First-principles data

formula; symmetry; case; functional; result
pyrochlore lanthanum dititanate; Fd-3m; vanadium at the titanium position, 1 of 8 replaced; r2SCAN meta-GGA; "total spin magnetic moment of the cell 1 μ_B; max. atomic spin moment m_s 0.807 μ_B"
cristobalite-type boron phosphate; -; neutral phosphorus self-interstitial, relative to the pure elements, supercell of 30 atoms; r2SCAN meta-GGA; formation energy E_f 5.41 eV
Al2As2InP; P3m1; neutral phosphorus antisite on the arsenic site (next to 4 Al), relative to the pure elements, supercell of 54 atoms; PET-OMat-S (machine-learned potential); formation energy E_f -0.20 eV
FeB-type TiSi; Pnma; (001) surface, 10.0 Å film; DFT (PBEsol); density of electronic states g(E) within roughly 0.2 eV on either side of the Fermi level 0.858 states/eV per atom